First-principles data

| Formula | Case | Theory | Remark | Result |
|---|---|---|---|---|
| second transition state in the aqueous cleavage of the Zn-O bond of Zn(OH)(H2O)2-OGa(OH)2(H2O) (a cluster model of an oxide of In, Ga, Zn or Sn, such as IGZO or ITO) by HF | 3 further explicit waters, etchant at 1 mol/L, a path on which the metal first binds the new group; at this point: Zn-O breaks | B3LYP-D4/C-PCM | - | Zn–O(leaving group) distance 2.647 Å; magnitude of the imaginary vibrational frequency 113 cm^-1 |
| the first transition state in the aqueous cleavage of the Zn-O bond of Zn(OH)(H2O)2-OZn(OH)(H2O)2 (a cluster model of an oxide of In, Ga, Zn or Sn, such as IGZO or ITO) by F⁻ | 3 further explicit waters, etchant at 1 mol/L, a path on which the metal first binds the new group; at this point: Zn-F forms | B3LYP-D4/C-PCM | - | Zn–O(leaving group) distance 1.970 Å; magnitude of the imaginary vibrational frequency 92 cm^-1; r(Zn–F, forming) 2.442 Å; angle of the bond being formed to the leaving-group bond 86 ° |
| second transition state in the aqueous cleavage of the Zn-O bond of Zn(OH)(H2O)2-OZn(OH)(H2O)2 (a cluster model of an oxide of In, Ga, Zn or Sn, such as IGZO or ITO) by HBr | 3 further explicit waters, etchant at 1 mol/L, its parts already together, a path on which the metal first binds the new group; at this point: Zn-O forms and Zn-O breaks | B3LYP-D4/C-PCM | - | Zn–O(leaving group) distance 2.546 Å; magnitude of the imaginary vibrational frequency 111 cm^-1; r(Zn–O, forming) 2.105 Å; angle of the bond being formed to the leaving-group bond 64 ° |
| Zn(C2H5)2 + CH3OH → Zn(C2H5)(CH3O) + C2H6 (gas-phase protonolysis) | - | ωB97X-D3(BJ) | - | Zn-O distance (new bond, first product) 1.78 Å; Zn-O Mayer BO (bond formed, product 1) 0.90; Hirshfeld atomic charge of zinc in product 1 0.55 e; new H–C bond length in the second product 1.10 Å; H-C Mayer BO (bond formed, product 2) 0.98 |
| product complex of the gas-phase ligand exchange Pt(acac)2 + Zn(C2H5)2 → Pt(C2H5)(acac) + Zn(C2H5)(acac) | singlet; acac: acetylacetonate | ωB97X-D3(BJ) | - | d(Zn–O) for the bond formed by the reaction 1.99 Å; MBO(Zn–O) for the bond formed during the reaction 0.76 |
| the first transition state in the aqueous cleavage of the Zn-O bond of Zn(OH)(H2O)2-OSn(OH)3 (a cluster model of an oxide of In, Ga, Zn or Sn, such as IGZO or ITO) by HF | 3 further explicit waters, etchant at 1 mol/L, a path on which the metal first binds the new group; at this point: Zn-F forms | B3LYP-D4/C-PCM | - | Zn–O(leaving group) distance 1.973 Å; magnitude of the imaginary vibrational frequency 124 cm^-1; r(Zn–F, forming) 2.531 Å; angle of the bond being formed to the leaving-group bond 91 ° |
| transition state in the aqueous cleavage of the Zn-O bond of Zn(OH)(H2O)2-OZn(OH)(H2O)2 (a cluster model of an oxide of In, Ga, Zn or Sn, such as IGZO or ITO) by acid hydrolysis with H3O⁺ | 3 further explicit waters, etchant at 1 mol/L, hydrolysis; at this point: Zn-O breaks | B3LYP-D4/C-PCM | - | Zn–O(leaving group) distance 2.994 Å; magnitude of the imaginary vibrational frequency 86 cm^-1 |
| the second transition state in the aqueous cleavage of the Zn-O bond of Zn(OH)(H2O)2-OZn(OH)(H2O)2 (a cluster model of an oxide of In, Ga, Zn or Sn, such as IGZO or ITO) by HF with H3O⁺ | 3 further explicit waters, etchant at 1 mol/L, its parts already together, a path on which the metal first binds the new group; at this point: Zn-O breaks | B3LYP-D4/C-PCM | - | Zn–O(leaving group) distance 2.651 Å; magnitude of the imaginary vibrational frequency 111 cm^-1 |
| the first transition state in the aqueous cleavage of the Zn-O bond of Zn(OH)(H2O)2-OGa(OH)2(H2O) (a cluster model of an oxide of In, Ga, Zn or Sn, such as IGZO or ITO) by HCl | 3 further explicit waters, etchant at 1 mol/L, its parts already together, a path on which the metal first binds the new group; at this point: Zn-Cl forms | B3LYP-D4/C-PCM | - | Zn–O(leaving group) distance 1.976 Å; magnitude of the imaginary vibrational frequency 62 cm^-1; r(Zn–Cl, forming) 3.128 Å; angle of the bond being formed to the leaving-group bond 71 ° |
| transition state in the aqueous cleavage of the Zn-O bond of Zn(OH)(H2O)2-OSn(OH)3 (a cluster model of an oxide of In, Ga, Zn or Sn, such as IGZO or ITO) by water | 3 further explicit waters, in pure water, hydrolysis; at this point: Zn-O breaks | B3LYP-D4/C-PCM | - | Zn–O(leaving group) distance 2.853 Å; magnitude of the imaginary vibrational frequency 71 cm^-1 |
| the first transition state in the aqueous cleavage of the Zn-O bond of Zn(OH)(H2O)2-OIn(OH)2(H2O) (a cluster model of an oxide of In, Ga, Zn or Sn, such as IGZO or ITO) by HF | 3 further explicit waters, etchant at 1 mol/L, a path on which the metal first binds the new group; at this point: Zn-F forms | B3LYP-D4/C-PCM | - | Zn–O(leaving group) distance 1.970 Å; magnitude of the imaginary vibrational frequency 101 cm^-1; r(Zn–F, forming) 2.630 Å; angle of the bond being formed to the leaving-group bond 68 ° |
| first intermediate in the aqueous cleavage of the Zn-O bond of Zn(OH)(H2O)2-OSn(OH)3 (a cluster model of an oxide of In, Ga, Zn or Sn, such as IGZO or ITO) by HF with H3O⁺ | 3 further explicit waters, etchant at 1 mol/L, its parts already together, a path on which the metal first binds the new group; at this point: with the bond whole and a new group other than water on the metal | B3LYP-D4/C-PCM | - | Zn–O(leaving group) distance 2.046 Å; d(Zn–F) of the new bond 2.004 Å; entering group–reaction centre–leaving group bond angle 89 ° |
| gaseous ZnO⁻ | doublet, anion of: zinc monoxide | ωB97X-D3(BJ) | - | d(Zn–O) 1.760 Å |
| gaseous Zn(OtBu)2 | - | PBE0-D3(BJ) | - | Zn-O bond length (central atom to ligand) 1.758 Å; central Zn atomic charge from intrinsic atomic orbitals 1.41 e; atoms-in-molecules (AIM) charge of the central Zn atom 1.21 e |
| third transition state in the aqueous cleavage of the Zn-O bond of Zn(OH)(H2O)2-OZn(OH)(H2O)2 (a cluster model of an oxide of In, Ga, Zn or Sn, such as IGZO or ITO) by two HF | 3 further explicit waters, etchant at 1 mol/L, its parts already together, a path on which the metal first binds the new group; at this point: Zn-O breaks | B3LYP-D4/C-PCM | - | Zn–O(leaving group) distance 2.959 Å; magnitude of the imaginary vibrational frequency 86 cm^-1 |
| second transition state in the aqueous cleavage of the Zn-O bond of Zn(OH)(H2O)2-OGa(OH)2(H2O) (a cluster model of an oxide of In, Ga, Zn or Sn, such as IGZO or ITO) by H2O2 (keeping its O-O bond) | 3 further explicit waters, etchant at 1 mol/L, a path on which the metal first binds the new group; at this point: Zn-O breaks | B3LYP-D4/C-PCM | - | Zn–O(leaving group) distance 2.837 Å; magnitude of the imaginary vibrational frequency 65 cm^-1 |
| gaseous ZnO | name: zinc monoxide | ωB97X-D3(BJ) | the neutral has a lower form | d(Zn–O) 1.853 Å |
| Zn(CH3)2 + HCOOH → Zn(HCOO)(CH3) + CH4 (gas-phase protonolysis) | - | ωB97X-D3(BJ) | - | Zn-O distance (new bond, first product) 2.07 Å; Zn-O Mayer BO (bond formed, product 1) 0.88; Hirshfeld atomic charge of zinc in product 1 0.56 e; new H–C bond length in the second product 1.10 Å; H-C Mayer BO (bond formed, product 2) 1.00 |
| second transition state in the aqueous cleavage of the Zn-O bond of Zn(OH)(H2O)2-OZn(OH)(H2O)2 (a cluster model of an oxide of In, Ga, Zn or Sn, such as IGZO or ITO) by HF | 3 further explicit waters, etchant at 1 mol/L, a path on which the metal first binds the new group; at this point: Zn-O breaks | B3LYP-D4/C-PCM | - | Zn–O(leaving group) distance 2.597 Å; magnitude of the imaginary vibrational frequency 93 cm^-1 |
| gaseous Zn(OiPr)2 | - | PBE0-D3(BJ) | - | Zn-O bond length (central atom to ligand) 1.759 Å; central Zn atomic charge from intrinsic atomic orbitals 1.40 e; atoms-in-molecules (AIM) charge of the central Zn atom 1.21 e |
| gaseous Zn(OAc)⁺ | singlet, cation of: (acetato)zinc | ωB97X-D3(BJ) | - | center–ligand internuclear distance R(Zn–O) 1.938 Å; θ_O-Zn-O 69 ° |
| intermediate in the aqueous cleavage of the Zn-O bond of Zn(OH)(H2O)2-OSn(OH)3 (a cluster model of an oxide of In, Ga, Zn or Sn, such as IGZO or ITO) by H3PO4 | 3 further explicit waters, etchant at 1 mol/L, a path on which the metal first binds the new group; at this point: with the bond whole and a new group other than water on the metal | B3LYP-D4/C-PCM | - | Zn–O(leaving group) distance 2.121 Å |
| product complex of the gas-phase ligand exchange Ir(acac)(CO)2 + Zn(C2H5)2 → Ir(C2H5)(CO)2 + Zn(C2H5)(acac) | singlet; acac: acetylacetonate | ωB97X-D3(BJ) | - | d(Zn–O) for the bond formed by the reaction 2.00 Å; MBO(Zn–O) for the bond formed during the reaction 0.80 |
| the second transition state in the aqueous cleavage of the Zn-O bond of Zn(OH)(H2O)2-OIn(OH)2(H2O) (a cluster model of an oxide of In, Ga, Zn or Sn, such as IGZO or ITO) by HF2⁻ | 3 further explicit waters, etchant at 1 mol/L, a path on which the metal first binds the new group; at this point: Zn-F forms | B3LYP-D4/C-PCM | - | Zn–O(leaving group) distance 1.971 Å; magnitude of the imaginary vibrational frequency 99 cm^-1; r(Zn–F, forming) 2.570 Å; angle of the bond being formed to the leaving-group bond 88 ° |